First-principles data

Calculations on ZrO$_{2}$ with the monoclinic P21/c structure and 6.25% cationic substitution by Ge (lattice-matched to the polar phase's (001) plane under +1% biaxial strain, own minimum-energy orientation, cation disorder from a single Zr$_{30}$Ge$_{2}$O$_{64}$ SQS) with r2SCAN+rVV10 (remark: not checked against measurements) yield a shortest edge of the pseudocubic cell of 5.093 Å, a middle edge of the pseudocubic cell of 5.152 Å and a longest edge of the pseudocubic cell of 5.349 Å.
Calculations on MoCl5 adsorbed on a full inhibitor layer of butylphosphonic acid (bound by BuPO3H2 + OH* → PC4H10O3* + H2O; 3.3 per nm²), less one molecule per cell, on amorphous HfO2 with 6.7 OH per nm² (1.19 nm² cell, gas at 10 Pa) with transition-state theory on r2SCAN+rVV10 (remark: not checked against measurements; one patch of a glass that a learned potential made; with estimated vibrations) yield a log10 of the equilibrium fractional coverage by the intact molecule, ignoring reactions (400 °C) of -4.7.
Calculations on Hf(OMe)4 adsorbed on Si(100)-(2×1), with one H on each dimer atom (non-dissociative adsorption, θ = 0.85 nm⁻²) with r2SCAN+rVV10 yield a deformation energy of the surface of 0.01 eV, a deformation energy of the adsorbate of 0.10 eV, an interaction energy of the deformed adsorbate and surface of -0.59 eV and a nonlocal dispersion term of the adsorption energy of -0.41 eV.
Calculations on an In atom (neighbours O at 2.04, 2.16, 2.16 and 2.24 Å; H at 1.82 Å; nearest metal In at 3.04 Å; 1.66 Å from the defect) at an O vacancy holding one H (charge +1; as H on metal; the missing O was bonded to 2 In and 1 Zn; nearest metals In at 1.7 Å, In at 2.4 Å, Ga at 3.1 Å, Zn at 3.3 Å and In at 3.6 Å) in amorphous InGaZnO4 of low density (4.75 g/cm³) with HSE06 ΔSCF on r2SCAN geometries (remark: not checked against measurements; a learned potential made the glass; without the cell's charged background, about 0.2 eV higher per unit of positive charge) yield a core-level In 3d binding-energy shift (relative to its element's mean in the defect-free film) of 0.14 eV.
Calculations on the gas-phase DI channel e⁻ + IrOF$_{2}$ → 2e⁻ + IrOF⁺ + F with r2SCAN-D4//ωB97X-D3(BJ) (remark: not checked against measurements) yield a thermochemical threshold energy at 0 K of 14.16 eV.
With ωB97M-V/SMD//B3LYP-D4, we obtain for the second intermediate in the aqueous cleavage of the Si-N bond of Si(OH)3-NHSiF3 (a cluster model of silicon nitride) by OH⁻ (3 further explicit waters, etchant at 1 mol/L, associative path; at this point: adduct) a Si-N Wiberg bond order (bond to the leaving group) of 0.35, an intrinsic atomic orbital charge on the central Si of 1.87 e and an intrinsic atomic orbital charge on the leaving N of -1.03 e.
With DFT (r2SCAN), we obtain for oxygen vacancy with incorporated hydrogen near the interface between amorphous Al$_{2}$O$_{3}$ and the amorphous In$_{3}$GaZn$_{2}$O$_{8}$ beneath it (at a depth of 1.3 Å in amorphous In$_{3}$GaZn$_{2}$O$_{8}$ from interface 1) (remark: one site in one model; a nearby site is lower; a lower state of another sort isn't counted; a lower structure may be missing; the passivant doesn't stay bonded at the defect; includes a wider rearrangement of the stack; not checked against measurements) a binding energy (positive if bound) relative to interstitial H 5.3 Å into the amorphous In3GaZn2O8 (Fermi level at the VBM of amorphous In3GaZn2O8) of -0.07 eV, a binding energy (positive if bound) relative to interstitial H 5.3 Å into the amorphous In3GaZn2O8 (Fermi level at mid-gap of amorphous In3GaZn2O8) of -0.07 eV and a binding energy (positive if bound) relative to interstitial H 5.3 Å into the amorphous In3GaZn2O8 (Fermi level at the CBM of amorphous In3GaZn2O8) of -0.07 eV.
With LDA on r2SCAN+rVV10 geometries, we obtain for (001)-oriented polar orthorhombic Hf$_{0.5}$Zr$_{0.5}$O$_{2}$ (space group Pca2_1) between short-circuited nitrogen-terminated WN(0001) electrodes (8-cation-plane slab with ordered cations, WN in the NiAs structure epitaxially strained to the slab, atomically abrupt contacts, no domain walls, zero of polarization at cubic fluorite) (remark: the same calculation in r2SCAN+rVV10 missed its lab check; the electrode is strained by up to 7.2%; the relaxation didn't fully converge; an electrode reconstructed; includes any change in the interface's bonding) a change in the electron barrier on polarization switching (pointing away from the electrode minus toward it) of -1.32 eV.
Calculations on interstitial Ar in rhombohedral BaTiO3 (R3m) with r2SCAN with HSE06 band edges (remark: the carriers may be the host's own; a lower state may be missing; the guest may have taken a host atom's site; a charge may not be stable; an unsure finite-size correction; the host's gap is unsure; the carriers probably lie mostly on the host's atoms) yield a transition level above valence band (+4/+3) of 0.04 eV and a transition level below conduction band (+4/+3) of 3.92 eV.
With DFT (r2SCAN), we obtain for Mg-doped polar orthorhombic ZrO$_{2}$ (Pca2₁) with Mg on 6.25% of cation sites and charge-compensating vacancies on 3.12% of O sites (cell and ions relaxed to zero stress, single Zr$_{30}$Mg$_{2}$O$_{62}$ SQS cell, single-domain state, 1 along the long axis, 3 along P measured from the fluorite phase) (remark: not checked against measurements) a piezoelectric constant e33 of -0.66 C/m², a piezoelectric constant e31 of -0.60 C/m², a piezoelectric constant e32 of -1.42 C/m², a piezoelectric constant e15 of -0.03 C/m² and a piezoelectric constant e24 of 0.84 C/m².
Calculations on Ir(CH$_{2}$CHCH$_{2}$)$_{2}$(CH$_{2}$CHCH) adsorbed on the Ir (211) facet with r2SCAN+rVV10//rev-vdW-DF2 (remark: the same calculation in rev-vdW-DF2 missed its lab check; some starts fell apart, so it may be short-lived) yield a formation energy (against Ir(s), CH4(g) and H2(g)) of 5.61 eV.
Calculations on the reaction Si-C + NH3 → Si-NH2 + H-C of one molecule with one Si-C bond in amorphous SiOCN with 11% H (modelled as Si40O40N18C10H14) (at one 1.86 Å bond picked as typical, with the attacked Si bonded to 2 O, 1 N and 1 C, and the leaving C to 2 H and 2 Si at angles of 109°, 110° and 112° to the bond, before the molecule comes) with r2SCAN+rVV10 (remark: the glass is a bond-switching model) yield a Bader charge of the attacked Si of 3.12 e and a Bader charge of the leaving C of -1.48 e.
With r2SCAN+rVV10, we obtain for the etch step (*O)2Si(OH)2 + HF(g) → (*O)SiF(OH)2 + *OH (HF breaking the Si-O back bond; once the site has reacted with 1 H2O) on OH-terminated amorphous SiO$_{2}$ (4.1 OH nm⁻²) (four-coordinate Si site, Si-O = 1.61/1.63/1.63/1.63 Å in the initial state, 1.63 Å bond dissociates, 1.45 nm² periodic cell) (remark: one patch of a glass that a learned potential made; one site of one small amorphous model; the surface is metastable, as it has a lower form) a highest occupied level of the slab (before the step, relative to vacuum) of -8.05 eV, a lowest unoccupied level of the slab (before the step, relative to vacuum) of -1.75 eV and a change in the cell's outward dipole (with the products adsorbed, from the surface before the step) of 0.08 e Å.
With rev-vdW-DF2, we obtain for an ordered monolayer of the phosphonic acid C4H11O3P (R-PO(OH)2 → RPO3* + H2, R = butyl) on (0001) face of bare cobalt (areal density 4.76 nm⁻², 1-molecule supercell) (remark: not checked against measurements; uncertain by about 0.2 μB) a change in the ferromagnetic slab's spin moment on coating of 0.6 μB per molecule.
Calculations on wurtzite AlN:Ge with 6.25% cation-site substitution and 2.08% of cation sites vacant for charge compensation (zero stress, one Al$_{44}$Ge$_{3}$N$_{48}$ SQS supercell, coherent switching path through the planar layered-hexagonal structure) with r2SCAN+rVV10 yield a volume per cation site (at the transition state) of 19.62 Å³, a c/a ratio (at the transition state) of 1.293 and a theoretical band gap (at the transition state) of 3.37 eV.
With B2GP-PLYP-D3(BJ)//ωB97X-D3(BJ), we obtain for the dissociative (e,2e) reaction of gas-phase MgFCl leading to neutral MgF and the Cl⁺ ion (remark: not checked against measurements) a thermochemical threshold energy at 0 K of 17.54 eV.
Calculations on the gas-phase dissociative ionization e⁻ + ZnH(vinyl) → ZnH + C2H3⁺ + 2 e⁻ with PBE0-D3(BJ)//ωB97X-D3(BJ) (remark: not checked against measurements) yield a thermochemical threshold energy at 0 K of 12.01 eV.
Calculations on [Ni(H$_{2}$O)$_{6}$]²⁺ + C$_{3}$H$_{5}$O$_{3}$⁻ = [Ni(C$_{3}$H$_{5}$O$_{3}$)(H$_{2}$O)$_{4}$]⁺ + 2 H$_{2}$O (aqueous) (ligand, in any protonation state: L-lactate) with ωB97M-V/SMD//B3LYP-D4 with no outer waters (remark: this method missed its lab check; the method's mean absolute error on like measurements is 8.1 log units) yield a log10 of the binding constant at 25 °C of 7.3 and a standard Gibbs energy of reaction at 25 °C of -41.9 kJ/mol.
With LAK on r2SCAN geometries, we obtain for a Ga atom (bonded to 4 O; 3.20 Å from the defect) at an O vacancy holding one H (charge -1; as H on metal; the missing O was bonded to 2 In, 1 Ga and 1 Zn; nearest metals In at 2.1 Å, Zn at 2.1 Å, Ga at 2.1 Å, In at 2.2 Å and Zn at 3.3 Å) in amorphous indium gallium zinc oxide with an atomic ratio of In:Ga:Zn = 2:1:3 (remark: such values missed their lab check; a learned potential made the glass; metals trap two of the electrons, and in HSE06 such forms are almost never as stable as charge +1; includes a lasting rearrangement of the glass; the sign means little, as η is near 1) a quadrupole coupling C_Q of ⁷¹Ga of -9.1 MHz.
Calculations on gaseous MnI (name: manganese monoiodide) with binary-encounter-Bethe (BEB) theory on Hartree-Fock orbitals with an ωB97M-V threshold (remark: not checked against measurements; Hartree-Fock's electronic state may differ from DFT's) yield a peak total electron-impact ionization cross section of 9.66 Å² and an electron energy at the peak of the ionization cross section of 50 eV.
Calculations on a lone Cu adatom on Cu(111) strained biaxially by +3% with transition-state theory on r2SCAN+rVV10 (remark: not checked against measurements; only a scale, as the barrier is under 3 kT) yield a rate per path of hopping in the easiest direction (25 °C) of 1.7e+11 s⁻¹, a rate per path of hopping in the easiest direction (100 °C) of 2.8e+11 s⁻¹, a rate per path of hopping in the easiest direction (250 °C) of 4.9e+11 s⁻¹ and a rate per path of hopping in the easiest direction (400 °C) of 6.8e+11 s⁻¹.
Calculations on the P21/c monoclinic phase of Hf$_{0.5}$Zr$_{0.5}$O$_{2}$ with Zn dopants at 6.25% of cation sites and charge-neutralizing O vacancies at 3.12% of sites (fully relaxed, single Hf$_{15}$Zr$_{15}$Zn$_{2}$O$_{62}$ SQS) with hybrid DFT (HSE06) (remark: not checked against measurements) yield a mean optical permittivity of 4.30.
Calculations on a Si atom (bonded to 3 Si at 2.35 to 2.41 Å; 2.1 Å from the defect's centre; 3.0 Å into the Si from the interface) at a Si vacancy (charge -1; spin moment 1 μB; 4.8 Å into the Si from the interface) in a stack of SiO$_{2}$/Si(110) with PBEsol ΔSCF on HSE06 geometries (remark: atoms' shifts narrowly missed their lab check; one small model of the interface; the mean of any spin-split line; the frozen core made Si's shifts 12% too large in test molecules) yield a core-level Si 2p binding-energy shift (relative to the same atom without the defect) of -0.87 eV.
With optB88-vdW//rev-vdW-DF2, we obtain for Co/Si-terminated CoSi(100): SiI$_{3}$OC(CH$_{3}$)(CHC(CH$_{3}$)(O))* -> SiI$_{2}$OC(CH$_{3}$)(CHC(CH$_{3}$)(O))* + I* (remark: not checked against measurements; a lower, chelated state may have been missed; an adsorbate has partly split) a reaction energy (each species adsorbed separately) of -1.55 eV.